First-principles data

We ran LDA on Zn_Si in Si1 Ti2 (space group I4/mcm) (1 in 8) and found that its density of states within about 0.4 eV of the Fermi level is 0.853 states/eV per atom. When V_F^{0} in Ag1 F6 Pt1 (space group R-3) (32-atom cell) is calculated with PBEsol, the density of states within about 0.4 eV of the Fermi level is 0.709 states/eV per atom. When TiCoAl (space group Cmcm) is calculated with r2SCAN, the density of states within about 0.4 eV of the Fermi level is 0.722 states/eV per atom. We ran r²SCAN+D4 on Cu_Zn in Ba1 Ca1 Zn1 (space group P4/nmm) (1 in 8) and found that its density of states within about 0.4 eV of the Fermi level is 0.896 states/eV per atom. When Hf2 Rh1 Ti3 (space group R-3m) is calculated with r2SCAN, the density of states within about 0.4 eV of the Fermi level is 1.170 states/eV per atom. We ran r2SCAN on In3GaSe4 (space group Pm-3m) and found that its density of states within about 0.4 eV of the Fermi level is 0.377 states/eV per atom. When Pd4 Si3 Y2 Zn1 (space group P-4m2) is calculated with PBEsol, the density of states within about 0.4 eV of the Fermi level is 0.553 states/eV per atom. When Co_Ti in Ni3Sn-type Ti3In (1 in 18) is calculated with SOGGA, the density of states within about 0.4 eV of the Fermi level is 1.258 states/eV per atom, the spin polarisation near the Fermi level is -0.05 %, the net spin moment of the cell is 2.204 μB and the largest spin moment on one atom is 1.298 μB. We ran r2SCAN on Nb_W in Mo3 Ta1 W1 (space group I4mm) (1 in 5) and found that its density of states within about 0.4 eV of the Fermi level is 0.405 states/eV per atom. When Sc_Ti in L21 TiCo2Ga (1 in 8) is calculated with r2SCAN, the density of states within about 0.4 eV of the Fermi level is 0.439 states/eV per atom, the spin polarisation near the Fermi level is 54.62 %, the net spin moment of the cell is 7.258 μB and the largest spin moment on one atom is 0.781 μB. We ran HSE12s on V_Ti^{0} (next to 4 Co, 4 Ru, 1 Ta and 5 Ti) in Co1 Ru4 Ta2 Ti3 (space group P4mm) (40-atom cell) and found that its density of states within about 0.4 eV of the Fermi level is 0.515 states/eV per atom. We ran MS2 on Pb3 Sn1 (space group I-42d) and found that its density of states within about 0.4 eV of the Fermi level is 0.527 states/eV per atom. We ran PBEsol on Zn_Mg (site 3 of 3) in Mg5 Y3 (space group Cmmm) (1 in 20) and found that its density of states within about 0.4 eV of the Fermi level is 0.824 states/eV per atom. When Y_Te^{0} in Rh1 Te2 Y6 (space group P31m) (27-atom cell) is calculated with TASK, the density of states within about 0.4 eV of the Fermi level is 0.784 states/eV per atom. When Co_Cr in Cr1 Ir7 (space group Fm-3m) (1 in 4) is calculated with r2SCAN, the density of states within about 0.4 eV of the Fermi level is 0.812 states/eV per atom, the spin polarisation near the Fermi level is 13.72 % and the largest spin moment on one atom is 2.510 μB. We ran LDA on V_In^{0} in Au1 In2 Sb1 Sn2 (space group R-3m) (24-atom cell) (remark: doubtful) and found that its density of states within about 0.4 eV of the Fermi level is 0.482 states/eV per atom. When Fe_Mn in Ga2 Mn1 Zn1 (space group P4/mmm) (1 in 8) is calculated with HSE06, the density of states within about 0.4 eV of the Fermi level is 0.221 states/eV per atom, the spin polarisation near the Fermi level is 2.09 %, the net spin moment of the cell is 0.887 μB and the largest spin moment on one atom is 4.154 μB. When Se8 Ta3 W1 (space group Cm) is calculated with r²SCAN+D3(BJ), the density of states within about 0.4 eV of the Fermi level is 0.419 states/eV per atom. When Li1 Ni2 Sc4 Zn1 (space group P4/mmm) is calculated with GAM, the density of states within about 0.4 eV of the Fermi level is 0.896 states/eV per atom and the energy of mixing from LiSc2Ni and ZnSc2Ni in the P4/mmm structure is 0.074 meV/atom. We ran HISS on Au_Rh in Ir1 Pt1 Rh2 (space group P4/mmm) (1 in 16) and found that its density of states within about 0.4 eV of the Fermi level is 0.757 states/eV per atom. When Zn_Co in Co1 Ir2 Ni1 (space group I4/mmm) (20% Zn) is calculated with PBEsol, the density of states within about 0.4 eV of the Fermi level is 1.438 states/eV per atom, the spin polarisation near the Fermi level is -9.54 % and the largest spin moment on one atom is 0.565 μB. When Al substituting for As in Cu3AsS4 (space group Pmn21) (1 in 4) is calculated with PBEsol, the density of states within about 0.4 eV of the Fermi level is 0.362 states/eV per atom. When Pt4 Ta1 Zn3 (space group P4/mmm) is calculated with HSE06, the density of states within about 0.4 eV of the Fermi level is 0.276 states/eV per atom, the shear modulus (Hill average) is 88.08 GPa, the Young's modulus (Hill average) is 230.4 GPa, the elastic constant C11 is 369.5 GPa, the elastic constant C12 is 98.43 GPa and the elastic constant C13 is 152.5 GPa. When Ga1 Pd2 Si1 Sr1 (space group P4/nmm) is calculated with PBEsol, the density of states within about 0.4 eV of the Fermi level is 0.552 states/eV per atom. We ran AM05 on Li_Ni in In3 Ni2 (space group P-3m1) (1 in 12) and found that its density of states within about 0.4 eV of the Fermi level is 0.347 states/eV per atom. We ran rMS-RPBEl on Ta substituting for Mo in α-MoB2 (space group P6/mmm) (1 in 8) and found that its density of states within about 0.4 eV of the Fermi level is 0.467 states/eV per atom. We ran AM05 on Mo1 N1 Ta1 (space group P4/nmm) and found that its density of states within about 0.4 eV of the Fermi level is 0.287 states/eV per atom. When Cd2SSe (space group Pmmn) is calculated with PBEsol, the density of states within about 0.4 eV of the Fermi level is 0.272 states/eV per atom. We ran optB88-vdW on V_Pd^{0} in Ca2 Cu1 Pd2 (space group Immm) (30-atom cell) and found that its density of states within about 0.4 eV of the Fermi level is 0.389 states/eV per atom. When Pd_Ag (next to 9 Ag and 3 Cu) in Ag4 Co1 Cu3 (space group P3m1) (6.25% Pd) is calculated with r2SCAN, the density of states within about 0.4 eV of the Fermi level is 0.377 states/eV per atom, the spin polarisation near the Fermi level is -23.78 %, the net spin moment of the cell is 7.565 μB and the largest spin moment on one atom is 2.007 μB. When V_Zn^{0} (site 5 of 5) in Ni1 Y2 Zn7 (space group P-4m2) (30-atom cell) is calculated with r²SCAN+rVV10, the density of states within about 0.4 eV of the Fermi level is 0.555 states/eV per atom. When H_i^{0} in As1 Np1 S1 (space group P4/nmm) (24-atom cell) is calculated with HSE06, the density of states within about 0.4 eV of the Fermi level is 0.306 states/eV per atom, the spin polarisation near the Fermi level is 64.37 %, the net spin moment of the cell is 30.58 μB and the largest spin moment on one atom is 3.445 μB.